Calculated properties

titanite-type CaAlTaO5, Al-site Hg, 1 in 4 by SCAN+rVV10 => net spin moment of the cell 1 μB, largest spin moment on one atom 0.272 μB
Co3TlInO8 (Cm) by LDA (remark: doubtful: the smearing may have much effect on the result) => largest spin moment on one atom 0.357 μB
F5 Mn1 Sr1 (C2/c, No. 15), Mn-site Co, 1 in 4 by r2SCAN (remark: not the ground state) => lattice constant a 9.337 Å, lattice constant b 6.594 Å, lattice constant c 8.065 Å, mean distance from the doped site to its 6 nearest neighbours 1.930 Å, change in volume per atom -0.534 %
Ag2 Ni1 O2 (R-3m, No. 166) by WC (remark: doubtful) => spin polarisation near the Fermi level 40.29 %